Crystal; System; Theory; Remark; Excess stress per surface in the direction of the 5.08 Å cell edge (positive values tensile) [N/m]; Half the slab's total excess 2D stress perpendicular to the 5.08 Å lattice vector (tensile positive) [N/m]; Absolute excess shear stress per surface along the 5.08 Å lattice vector [N/m]
a free-standing (001) film of 4 cation layers cut from tetragonal (P42/nmc) ZrO2; indexed on a 3.6 × 3.6 × 5.2 Å cell, with 2 H2O taken up on each face per 26 Å² cell; r²SCAN+rVV10; "not checked against measurements; the film left that phase as it relaxed, and what it became depends on the search"; -4.22; -2.18; 0.01